Computed values

AgFeCl3I (P1)
functional: HSE06
calculated bandgap energy: 2.40 eV